When the initial uptake of tricarbonyl(trimethylenemethane)ruthenium after the inhibitor butylamine (100 Pa; a full layer wherever it stays) on clean TiN(100) slab versus an a-Si<sub>3</sub>N<sub>4</sub> slab with mixed termination (4.3 NH<sub>2</sub> + 4.3 NH per nm²) (precursor at 10 Pa) is calculated with transition-state theory on optB88-vdW//r2SCAN+rVV10 (no better than guessing on published processes) (remark: r2SCAN+rVV10 missed its lab check on sticking probabilities; first steps on ideal surfaces, not a film's selectivity; one patch of a glass that a learned potential made; the limits are for a further step that takes 1 s or no time; the slab has a lower form; this approach missed its lab check on selectivity; uptake on Si3N4 is rough; uptake on TiN(100) may be too low), the lower limit of log10(uptake rate on TiN(100) / uptake rate on Si<sub>3</sub>N<sub>4</sub>) at 350 °C is -28.8 and the upper limit of log10 of the uptake rate on TiN(100) over that on Si<sub>3</sub>N<sub>4</sub> at 350 °C is -24.4.